| compound | space group | functional | result |
|---|---|---|---|
| Sr2CoIr | No. 160 | r²SCAN+rVV10 | layer thickness between outermost atomic planes 4.09 Å; monolayer strain on release from the crystal 1.2 %; bulk interlayer spacing 8.24 Å; shortest distance between atoms in adjacent layers 4.65 Å |
| V(CN2)F | Cmcm | r²SCAN+rVV10 | layer thickness between outermost atomic planes 6.26 Å; bulk interlayer spacing 4.74 Å; shortest distance between atoms in adjacent layers 2.87 Å |
| PdV2Te6 | No. 12 | r²SCAN+rVV10 | layer thickness between outermost atomic planes 4.15 Å; bulk interlayer spacing 6.63 Å; shortest distance between atoms in adjacent layers 3.75 Å |
| MoCl3 | No. 163 | r²SCAN+U+rVV10 | layer thickness between outermost atomic planes 2.83 Å; monolayer strain on release from the crystal 0.2 %; bulk interlayer spacing 5.84 Å; shortest distance between atoms in adjacent layers 3.64 Å |
| Mg2Al2Se4S | No. 164 | r²SCAN+rVV10 | layer thickness between outermost atomic planes 12.55 Å; monolayer strain on release from the crystal 0.0 %; bulk interlayer spacing 15.91 Å; shortest distance between atoms in adjacent layers 4.02 Å |
| C7H14AgF3O3S4Si | P21 | r²SCAN+rVV10 | layer thickness between outermost atomic planes 14.52 Å; bulk interlayer spacing 13.31 Å; shortest distance between atoms in adjacent layers 2.17 Å |
| NbNi2TeSe2 | P21/m | r²SCAN+rVV10 | layer thickness between outermost atomic planes 3.63 Å; bulk interlayer spacing 6.62 Å; shortest distance between atoms in adjacent layers 3.74 Å |
| La2Rh | No. 164 | r²SCAN+rVV10 | layer thickness between outermost atomic planes 2.94 Å; monolayer strain on release from the crystal 1.6 %; bulk interlayer spacing 6.62 Å; shortest distance between atoms in adjacent layers 4.27 Å |
| Li2C5O5·2H2O | C2/c | r²SCAN+rVV10 | layer thickness between outermost atomic planes 6.84 Å; bulk interlayer spacing 7.15 Å; shortest distance between atoms in adjacent layers 1.67 Å |
| TiSe2 | P63mc | r²SCAN+rVV10 | layer thickness between outermost atomic planes 3.05 Å; monolayer strain on release from the crystal 0.0 %; bulk interlayer spacing 6.20 Å; shortest distance between atoms in adjacent layers 3.76 Å |
| AgP3Se6 | No. 5 | r²SCAN+rVV10 | layer thickness between outermost atomic planes 3.70 Å; bulk interlayer spacing 6.71 Å; shortest distance between atoms in adjacent layers 3.83 Å |
| Ge2P2S6 | No. 7 | r²SCAN+rVV10 | layer thickness between outermost atomic planes 7.40 Å; bulk interlayer spacing 7.44 Å; shortest distance between atoms in adjacent layers 3.25 Å |
| Cr2O5 | No. 59 | r²SCAN+U+rVV10 | layer thickness between outermost atomic planes 4.50 Å; bulk interlayer spacing 4.56 Å; shortest distance between atoms in adjacent layers 2.85 Å |
| SrCa3Ni2 | No. 12 | r²SCAN+rVV10 | layer thickness between outermost atomic planes 4.69 Å; bulk interlayer spacing 7.33 Å; shortest distance between atoms in adjacent layers 3.99 Å |
| ScPSe2S2 | P-1 | r²SCAN+rVV10 | layer thickness between outermost atomic planes 5.29 Å; bulk interlayer spacing 6.86 Å; shortest distance between atoms in adjacent layers 3.64 Å |
| Hf2AsSe6 | C2/m | r²SCAN+rVV10 | layer thickness between outermost atomic planes 3.22 Å; bulk interlayer spacing 6.27 Å; shortest distance between atoms in adjacent layers 3.69 Å |